Simulation summary

1. a free-standing (100) film of 6 cation layers cut from polar orthorhombic (Pca21) ZrO2, polar axis c, 1×2 cell, bare, doped with 1 Al for Zr and 1 F for O per 51 Å² cell, dopants in the second cation layer: r2SCAN+rVV10 (remark: not checked against measurements) mean change on doping in the bond vectors of cation layer 1 (counted from the face near the dopants) 0.53 Å, mean change on doping in the bond vectors of cation layer 2 (counted from the face near the dopants) 0.38 Å, mean change on doping in the bond vectors of cation layer 3 (counted from the face near the dopants) 0.07 Å, mean change on doping in the bond vectors of cation layer 4 (counted from the face near the dopants) 0.02 Å, mean change on doping in the bond vectors of cation layer 5 (counted from the face near the dopants) 0.01 Å, mean change on doping in the bond vectors of cation layer 6 (counted from the face near the dopants) 0.01 Å
2. Ti_3 cluster supported on a MoTe2 monolayer, lowest form found, unreacted with the surface: DFT (PBEsol) (remark: the same calculation in r2SCAN+rVV10 missed its lab check; a cluster changed between flat and heaped in this method) binding energy per atom against isolated adatoms (positive if bound) 1.31 eV, energy to detach one atom as an isolated adatom 2.80 eV, energy per atom relative to the bulk metal 2.14 eV, binding energy per atom against free atoms (positive if bound) 3.69 eV
3. hydroxylated α-cristobalite SiO2(101) with 4.9 single silanols per nm², reaction O-H* + SbBr3 → O-SbBr2* + HBr (first ligand exchange), 1.63 nm² cell: HSE06-D3(BJ)//r2SCAN+rVV10 (remark: r2SCAN+rVV10 missed its lab check on barriers; a higher saddle may lie on the way) activation barrier (from the adsorbed state) 0.90 eV, transition-state energy (relative to the separated reactants) 0.00 eV, reverse barrier (from the adsorbed products) 0.36 eV, overall barrier (largest rise from any state to a later one, desorption included) 1.14 eV
4. Si_C near the SiO2/4H-SiC polar-face interfaces (model 3), 6.4 Å into the 4H-SiC from interface 1, the Si face, (0001), of 4H-SiC against SiO2, at a site bonded to 4 Si: DFT (r2SCAN) (remark: one site in one model; shallow levels aren't counted) stable charge with the Fermi level at the VBM of 4H-SiC 1 e, stable charge with the Fermi level at the CBM of 4H-SiC 0.00 e
5. gas-phase dissociation W(vtms)(CO)4⁺ (rearranged) → W(CO)4 + SiMe3(vinyl)⁺, vtms: vinyltrimethylsilane: ωB97M-V//ωB97X-D3(BJ) (remark: not checked against measurements) dissociation energy at 0 K 4.19 eV
6. non-polar orthorhombic (Pbcn) HfO2 with Ba on 6.25% of the cation sites and compensating vacancies on 3.12% of the O sites, clamped to the polar phase's (111) plane at +2% biaxial strain, in its own lowest orientation, one quasi-random Hf30Ba2O62 cell: HSE06 on r2SCAN+rVV10 geometries (remark: not checked against measurements) highest filled level relative to the polar Pca21 film's (aligned at the anions) -0.20 eV, lowest empty level relative to the polar Pca21 film's (aligned at the anions) 0.16 eV
7. amorphous Ga-Zn mixed oxide with a molar Ga-to-Zn ratio of 5:1, Ga atom (bonded to 4 O; 3.04 Å from the defect) (the lower in coupling of 2 such) at an O vacancy holding two H (charge 0; as two H on metals; the missing O was bonded to 3 Ga; nearest metals Ga at 1.8 Å, Ga at 2.1 Å, Ga at 2.2 Å, Ga at 3.1 Å and Zn at 3.4 Å): DFT (r2SCAN) (remark: such values missed their lab check; a learned potential made the glass; the sign means little, as η is near 1) quadrupole coupling C_Q of ⁷¹Ga 9.8 MHz, field-gradient asymmetry η 0.95
8. bare GaP(110), reaction Sb(CH3)3(g) → Sb(CH3)2* + CH3* (dissociative adsorption; Sb(CH3)2 goes to the P atom and CH3 to the Ga atom) at two bonded surface atoms (bare Ga and bare P), 1.25 nm² cell: r2SCAN+rVV10 length of the new Sb-P bond in the product 2.55 Å, length of the new C-Ga bond in the product 1.98 Å
9. corundum (Al2O3), F dopant on an O site next to a Hf dopant on an Al site (F_O–Hf_Al), in its lowest form at each charge: hybrid DFT (HSE06) (remark: the supercell may bias an open shell's anisotropy; not checked against measurements) change in formation energy at a hydrostatic volume change of -1.5% (charge -1, Fermi level at the valence band top) 366 meV, change in formation energy at a hydrostatic volume change of +1.5% (charge -1, Fermi level at the valence band top) -365 meV, change in formation energy at -2% biaxial strain in the (001) plane (charge -1, Fermi level at the valence band top) 788 meV, change in formation energy at +2% biaxial strain in the (001) plane (charge -1, Fermi level at the valence band top) -1097 meV, change in formation energy at -1% strain under uniaxial stress along [100] in the most favourable orientation (charge -1, Fermi level at the valence band top) 78 meV, change in formation energy at +1% strain under uniaxial stress along [100] in the most favourable orientation (charge -1, Fermi level at the valence band top) -219 meV
10. antipolar orthorhombic (Pbca) Hf0.5Zr0.5O2 with Sr on 3.12% of the cation sites and compensating vacancies on 1.56% of the O sites, clamped to the polar phase's (001) plane at +2% biaxial strain, in its own lowest orientation, one quasi-random Zr16Hf15SrO63 cell: DFT (LDA) (remark: not checked against measurements) shortest edge of the pseudocubic cell 4.902 Å, middle edge of the pseudocubic cell 5.103 Å, longest edge of the pseudocubic cell 5.311 Å
11. Al (Fm-3m), randomly placed Ru atoms on Al sites, 12.0 per 100 lattice sites: DFT (PBEsol) shortest distance from Ru to the nearest Ru 2.90 Å, shortest distance from Ru to the nearest Al 2.49 Å, shortest distance from Al to the nearest Al 2.54 Å
12. gaseous AlH(CH3)F: ωB97X-D3(BJ) dipole moment 1.88 D
13. amorphous Ga-Zn mixed oxide with a molar Ga-to-Zn ratio of 1:5, Ga atom (bonded to 5 O; 2.75 Å from the defect) at an O vacancy holding two H (charge +2; as one H on metal and a hydroxyl; the missing O was bonded to 4 Zn; nearest metals Zn at 1.9 Å, Zn at 2.0 Å, Zn at 2.4 Å, Zn at 2.7 Å and Zn at 3.5 Å): LAK on r2SCAN geometries (remark: such values missed their lab check; a learned potential made the glass) quadrupole coupling C_Q of ⁷¹Ga 14.9 MHz
14. a-In–Ga–Zn–O with cation ratio In:Ga:Zn = 4:2:3, In atom (neighbours O at 2.14, 2.15, 2.18, 2.23, 2.23 and 2.37 Å; nearest metal Zn at 3.02 Å; 4.8 Å from the defect) at an O vacancy with one H 2.8 Å away (charge 0; as H on metal; the missing O was bonded to 2 In and 1 Ga; the metals nearest to the vacant site are Ga at 1.8 Å, Ga at 2.3 Å, In at 2.4 Å, Zn at 2.5 Å and In at 2.9 Å): DFT (r2SCAN) (remark: a learned potential made the glass; it may ionize in a larger cell; this form is never the stable one in HSE06) net s spin on the atom (in its PAW sphere) 0.004 electrons, net p spin on the atom (in its PAW sphere) 0.002 electrons, net d spin on the atom (in its PAW sphere) 0.001 electrons
15. transition state of the gas-phase ligand exchange MoCp2Cl2 + AlH3 → MoHCpCl2 + AlH2Cp, singlet path, step 2 of 2: ωB97X-D3(BJ) magnitude of the imaginary frequency 50 cm-1, Mo-Al distance (additional bond between the two reactants) 2.63 Å, Mo-Al Mayer bond order (additional bond between the two reactants) 0.55, Mo-H distance (additional bond between the two reactants) 1.78 Å, Mo-H Mayer bond order (additional bond between the two reactants) 0.48, total Hirshfeld charge on the first reactant's atoms -0.09 e
16. gas-phase abstraction Ti(N(CH3)2)2Cl2 + OH → Ti(CH3NCH2)(N(CH3)2)Cl2 + H2O: PBE0-D3(BJ)//ωB97X-D3(BJ) (remark: the same calculation in ωB97M-V missed its lab check on transition metals' reaction enthalpies) reaction enthalpy at 298 K -153.8 kJ/mol
17. tetragonal GeO2, Al dopant on a Ge site next to a Ga dopant on a Ge site (Al_Ge–Ga_Ge), charge -1, spin 1/2, about Cs symmetry, nucleus: O with 3 Ge at 1.89 to 1.90 Å, 2.64 Å from the atom with the most spin, mean of 2 alike: r2SCAN on HSE06 geometries (remark: in a test radical the isotropic part was over 25% off the all-electron value) isotropic ¹⁷O hyperfine coupling a -4.04 MHz, axial ¹⁷O hyperfine coupling b (A∥ = a + 2b) -5.72 MHz
18. gaseous YH(vinyl)2, name: hydridodivinylyttrium: binary-encounter-Bethe (BEB) theory on G0W0 levels//ωB97X-D3(BJ) (remark: not checked against measurements) peak total electron-impact ionization cross section 16.3 Å², electron energy at the peak of the ionization cross section 66 eV
19. monoclinic HfO2 (P21/c), Nb dopant on a Hf site next to the F interstitial (Nb_Hf–F_i), in its lowest form at each charge: hybrid DFT (HSE06) (remark: not checked against measurements) lowest principal value of the elastic dipole (positive if it expands the crystal) (charge 0) -6.2 eV, middle principal value of the elastic dipole (positive if it expands the crystal) (charge 0) -0.4 eV, highest principal value of the elastic dipole (positive if it expands the crystal) (charge 0) 2.7 eV
20. adlayer of C2H5 on Al-terminated D023-ZrAl3(110), 1.47 nm² cell: rev-vdW-DF2 (remark: not checked against measurements) mean formation energy per adsorbate (0.7 per nm², against CH4(g) and H2(g)) 0.95 eV, mean formation energy per adsorbate (2.0 per nm², against CH4(g) and H2(g)) 0.92 eV, mean formation energy per adsorbate (4.1 per nm², against CH4(g) and H2(g)) 0.97 eV, mean formation energy per adsorbate (4.8 per nm², against CH4(g) and H2(g)) 0.99 eV, mean formation energy per adsorbate (5.4 per nm², against CH4(g) and H2(g)) 1.06 eV, mean formation energy per adsorbate (6.1 per nm², against CH4(g) and H2(g)) 1.14 eV
21. amorphous In-Zn mixed oxide with a molar In-to-Zn ratio of 1:5, O atom (bonded to 4 Zn; 3.07 Å from the defect) at interstitial H (charge +1; as a hydroxyl; nearest metals Zn at 2.4 Å, Zn at 2.6 Å, Zn at 2.6 Å, Zn at 2.8 Å and Zn at 2.9 Å): DFT (r2SCAN) (remark: not checked against measurements; a learned potential made the glass; includes a lasting rearrangement of the glass; without the cell's charged background, about 0.2 eV higher per unit of positive charge; with the core hole its sign may differ) initial-state O 1s binding-energy shift (relative to its element's mean in the defect-free film) -0.11 eV, initial-state O 1s binding-energy shift (relative to the same atom without the defect) 0.00 eV
22. interfacial Bi in the Mo(110)/N-TiN(111) coincidence interface (N-terminated TiN), substituting on the most compressed Mo site, one solute atom per 0.98 nm², matched at 14:13 surface cells, rotated by 0.8°, TiN strained by 0.2% and -2.7%: DFT (r2SCAN) (remark: not checked against measurements; an idealized interface, with no sites tried inside the TiN) segregation energy from a substitutional site in bulk Mo (negative if bound) 1.87 eV
23. amorphous Ga-Zn oxide (Ga:Zn = 2:1), O atom (neighbours Ga at 1.89 Å (which has 3 O), Ga at 1.89 Å (4 O), Zn at 1.95 Å (4 O); 3.06 Å from the defect) at an O vacancy (charge 0; the missing O was bonded to 3 Ga; nearest metals Ga at 1.3 Å, Ga at 1.8 Å, Ga at 2.9 Å, Zn at 3.4 Å and Ga at 3.5 Å): r2SCAN with half a core hole (remark: such values missed their lab check; a learned potential made the glass; includes a lasting rearrangement of the glass) shift of the onset of the O K-edge absorption (relative to the same atom without the defect) -0.56 eV, shift of the centroid of the O K-edge absorption (relative to the same atom without the defect) 0.03 eV
24. bare (110)-oriented tantalum surface, surface Ta atom (bonded to 10 Ta, and to O of the adsorbate; level with the adsorbate-free surface's top heavy atom; one of 5 alike) beside reacted O3 (split into 3 × O (on Ta)), coverage 0.81 per nm²: r2SCAN+rVV10 (remark: other products may be lower) shortest bond length Ta-Ta 2.81 Å, longest bond length Ta-Ta 3.31 Å, bond length Ta-O (to the adsorbate) 2.01 Å